Calculated properties

Q: What does SevenNet-0 (machine-learned potential) give for a neutral Ni(i) center in fcc nickel (27-atom supercell, referenced to the pure elements)?
A: The formation energy E_f is 4.74 eV.

Q: What does PET-OMat-S (machine-learned potential) give for the (100) surface of TiVO4 (I-4m2) (3.8 Å film)?
A: The surface energy per unit area is 0.42 J m-2.

Task: estimate the rVV10 result for a neutral V(Te) center (site 4 of 4) in hexagonal Mo3WTe8 (P-6m2) (supercell of 36 atoms).
Answer: calculated max. energy gap near EF 0.379 eV and calculated highest occupied to lowest unoccupied eigenvalue gap 0.379 eV

Task: estimate the PET-OMat-S (machine-learned potential) result for the (11-20) face of breithauptite (nickel monoantimonide) (P6_3/mmc) (7.8 Å thick).
Answer: surface energy per unit area 0.94 J m-2

Q: What does DFT (PBEsol) give for tetragonal tungsten silicide(110) (I4/mmm) (13.6 Å thick)?
A: The density of states within about 0.2 eV of the Fermi energy is 0.442 states/eV per atom.

Task: estimate the r2SCAN+rVV10 result for monoclinic copper germanium selenide(010) (Cc) (17.9 Å thick).
Answer: conduction band minimum below the vacuum level 4.68 eV

Task: estimate the PBE0@PBE result for monoclinic Al2InN3 (Cm).
Answer: calculated band gap 3.30 eV

Q: What does DFT (PBE) give for orthorhombic Nb3TaAsP3 (Pmm2)?
A: The K0 is 185 GPa.

Task: estimate the DFT (PBE) result for the (11-20) surface of TaSiC2 (R3m) (4.8 Å film) (remark: doubtful: it includes the strain energy of another functional's geometry).
Answer: surface energy per unit area 2.02 J m-2

Task: estimate the PBE+D3(BJ) result for a neutral V(Ga) center (site 2 of 3) in trigonal Ga3InS4 (P3m1) (32-atom supercell, referenced to the pure elements).
Answer: formation energy E_f 3.46 eV

Task: estimate the DFT (PBEsol) result for a (001)-oriented slab of dicopper antimonide (~12 Å thick, outermost Sb replaced by As).
Answer: density of states within about 0.2 eV of the Fermi energy 0.449 states/eV per atom

Task: estimate the DFT-LDA result for monoclinic Al2GaInN4 (Pm) (remark: doubtful: it includes the strain energy of another functional's geometry).
Answer: E_form -1.01 eV per atom

Task: estimate the vdW-DF-cx result for cubic Ag3CuBr4 (P-43m).
Answer: calculated band gap 0.84 eV

Q: What does DFT (PBE) give for monoclinic Zn2Mg3O5(100) (C2/m) (8.7 Å thick) (remark: doubtful: it includes the strain energy of another functional's geometry)?
A: The surface energy per unit area is 2.53 J m-2.

Task: estimate the DFT (PBE) result for monoclinic Mn2SiGe(100) (P2_1) (4.6 Å thick).
Answer: average nearest-neighbor distance 2.411 Å, film thickness measured between the outermost atomic centers 3.338 Å and shortest interatomic distance 2.365 Å

Task: estimate the DFT (PBE) result for Sb substituting for W in HfWO4 (Cmmm) (under -1% of biaxial strain in the (001) plane ({001} on the underlying tetragonal axes), 12.5% Sb).
Answer: unit cell dimension a 6.759 Å, lattice parameter b 6.931 Å, lattice parameter c 3.136 Å, mean distance between the dopant and its 6 nearest neighbours 2.257 Å and ΔV_atom/V_atom 1.040 %

Task: estimate the PET-OMAD-S (machine-learned potential) result for wurtzite aluminium nitride(10-10) (8.1 Å thick).
Answer: surface energy per unit area 2.23 J m-2

Q: What does PBE0@PBE give for a neutral Ga-on-In antisite in In2GaAlO6 (P-6m2) (30-atom cell)?
A: The calculated max. energy gap near EF is 3.778 eV and the calculated highest occupied to lowest unoccupied eigenvalue gap is 3.778 eV.

Task: estimate the PBE+D3(BJ) result for Sn2GeSe6 (C2/m).
Answer: unit cell dimension a 13.65 Å, lattice parameter b 3.761 Å, lattice parameter c 8.866 Å, volumetric mass density 5.900 g/cc, average nearest-neighbor distance 2.647 Å and β angle of the conventional unit cell 104.3 deg

Task: estimate the DFT (PBE) result for a neutral V(Nb) center (3-fold site) in trigonal NbTaCN (P3) (supercell of 36 atoms).
Answer: average outward displacement of the defect's nearest neighbors 0.223 Å and maximum host-atom displacement Δr_max 0.223 Å

Q: What does DFT-LDA give for trigonal NbSi2C3 (P3m1)?
A: The density of states within about 0.2 eV of the Fermi energy is 0.501 states/eV per atom.

Q: What does DFT (PBEsol) give for a neutral Si(Ge) center (site 8 of 11) in trigonal Ge11Si (P3m1) (supercell size: 48 atoms, chemical potential limit: Si-rich)?
A: The formation energy E_f is 0.09 eV.

Q: What does r2SCAN+D3(BJ) give for a freestanding sheet of beta-gallium monosulfide (3L)?
A: The conduction band minimum below the vacuum level is 3.87 eV.

Task: estimate the DFT (PBE) result for tetragonal AlWAs(110) (I4mm) (4.6 Å thick) (remark: doubtful: it includes the strain energy of another functional's geometry).
Answer: surface energy per unit area 1.53 J m-2

Q: What does DFT (PBE) give for orthorhombic Zn2SeO (Cmmm)?
A: The volumetric mass density is 5.165 g/cc, the average nearest-neighbor distance is 2.132 Å, the unit cell dimension a is 8.242 Å, the lattice parameter b is 9.625 Å, the lattice parameter c is 3.659 Å and the average distance d_avg from O to the 4 nearest atoms is 2.046 Å.

Task: estimate the r2SCAN meta-GGA result for a neutral N(i) center in tetragonal Ti2ZrHfN4 (I-4m2) (supercell of 32 atoms).
Answer: density of states within about 0.4 eV of the Fermi energy 0.361 states/eV per atom

Task: estimate the DFT (PBE) result for orthorhombic NbVO4(100) (Imm2) (6.0 Å thick).
Answer: calculated band gap 0.00 eV

Task: estimate the RPBE result for orthorhombic Al2Cd(100) (Immm) (10.1 Å thick).
Answer: work function 3.78 eV

Q: What does DFT (PBEsol) give for ZnY2S4 thiospinel?
A: The calculated max. energy gap near EF is 0.508 eV and the calculated highest occupied to lowest unoccupied eigenvalue gap is 0.508 eV.

Q: What does DFT (PBE) give for ScInO3 (R3c)?
A: The atomic volume is 12.6 Å³/atom.

Task: estimate the optB88-vdW result for an As(S) center (next to 3 Nb) in trigonal NbTaS2Se2 (P3m1) (dopant: As, 5.56%).
Answer: density of states within about 0.4 eV of the Fermi energy 0.571 states/eV per atom

Task: estimate the DFT (PBEsol) result for GaZrCo2 Heusler alloy(110) (8.5 Å thick).
Answer: calculated band gap 0.00 eV